First-principles data

Calculations on Hf on Al's site next to S on N's site in wurtzite AlN (P63mc) (charge +1, spin 1/2, about Cs symmetry, nucleus: Al with 4 N at 1.86 to 1.96 Å, 2.83 Å from the atom with the most spin) with DD-PBE0 on HSE06 geometries (remark: the isotropic part lacks core polarization) yield an isotropic ²⁷Al hyperfine coupling a of 21.8 MHz and an axial ²⁷Al hyperfine coupling b (A∥ = a + 2b) of 0.43 MHz.